Calculated properties

HSE predicts that AgO (P42/mmc) has a density of electronic states g(E) within roughly 0.2 eV on either side of the Fermi level of 0.292 states/eV per atom and a Fermi velocity averaged over the Fermi surface of 4.867 10⁵ m/s.
HSE03 gives Cd$_{2}$SnSSe$_{2}$ (P3m1) (lattice fixed to that of Cd$_{2}$ZnSSe$_{2}$) a calculated band-gap energy of 0.9 eV.